Within HSEsol, an atomically thin sheet of Sb2SSeTe is found to have an electron affinity of 4.61 eV.
Within DFT-HSE06, the (11-20) facet of CaMgCu2P2 (#164) (slab thickness = 7.9 Å) is found to have an electron affinity of 2.87 eV.
The (100) surface of CaPtH4 (Immm) (9.6 Å film) was studied in DFT-PBEsol, where its electron affinity equals 3.69 eV.
Within DFT-PBEsol, a (001)-oriented film of ordered Sc0.5Al0.5N (film thickness ~8 Å, {100}-oriented with respect to the parent cubic axes, Y in place of the outermost Sc) is found to have an electron affinity of 1.09 eV.
The (010) surface of Ag2SnSSe2 (Cmc21) (10.9 Å film) was studied in DFT-r2SCAN, where its electron affinity equals 4.79 eV.
Within HISS+SOC, the (100) facet of In4GaP4As (#119) (slab thickness = 6.2 Å) is found to have an electron affinity of 4.59 eV.
Within DFT-PBEsol, the (11-20) facet of HgAsP (#160) (slab thickness = 5.1 Å) is found to have an electron affinity of 3.95 eV.
Within optPBE-vdW, the (010) surface of ScAgSe2 (P212121) (9.8 Å film) is found to have an electron affinity of 4.64 eV.